DFT results

Q: What does harmonic transition-state theory on rev-vdW-DF2 give for the reaction IrCp(CO)2* → IrCp(CO)* + CO* on Ir(100) (remark: this method missed its lab check on barriers; it probably has a faster way to split; no saddle, as the path falls straight to the products)?
A: The log10 of the reactive sticking probability at 300 °C is 0.0.

Q: What does harmonic transition-state theory on optB88-vdW//rev-vdW-DF2 give for N2O* → N2* + O* on Ru(0001) at a p-cymene precoverage of 0.6 nm⁻² (1.59 nm² cell, cymene: p-cymene) (remark: the same calculation in rev-vdW-DF2 missed its lab check on clean surfaces' barriers; any barrier to entering the layer is left out)?
A: The log10 of the unblocked reaction probability per gas-surface encounter at 300 °C (no blocking by the layer) is 0.0.

Task: estimate the harmonic transition-state theory on rev-vdW-DF2 result for the reaction Rh(EtCp)(cod)* → Rh(EtCp)* + cod* on Rh(211) precovered with 1.1 (EtCp) per nm² (1.78 nm² cell, cod: 1,5-cyclooctadiene) (remark: this method missed its lab check on clean surfaces' barriers; DFT didn't follow the whole path; may be too fast, as any rise to the separated fragments isn't counted).
Answer: log10 of the unblocked reaction probability per gas-surface encounter at 300 °C (no blocking by the layer) 0.0

Task: estimate the harmonic transition-state theory on RPBE//rev-vdW-DF2 result for the loss of one H atom from adsorbed Si2H6 to the Mo(321) surface, leaving SiH3SiH2* and H*, at an iodine precoverage of 6.3 atoms per nm² (simulation cell of 1.11 nm² in the surface plane) (remark: the layer rearranges into a higher form than its reference, and a lower one may exist; the saddle is mainly another motion than the bond's breaking).
Answer: log10 of the unblocked reaction probability per gas-surface encounter at 300 °C (no blocking by the layer) -5.6

Task: estimate the harmonic transition-state theory on RPBE//rev-vdW-DF2 result for the reaction RuCp2* → Ru(Cp)* + (Cp)* on Al-terminated RuAl(100) precovered with 6.2 CH3 per nm² (simulation cell of 1.61 nm² in the surface plane) (remark: the saddle has no imaginary mode on a rigid slab; a lower path may have been missed; DFT didn't follow the whole path; may be too fast, as any rise to the separated fragments isn't counted).
Answer: log10 of the unblocked reaction probability per gas-surface encounter at 300 °C (no blocking by the layer) -35.6